* triclinic Nb1 Re1 S4 (P-1), 2D slab, 1 monolayer: r2SCAN+D3(BJ) ionization potential (IP) 6.07 eV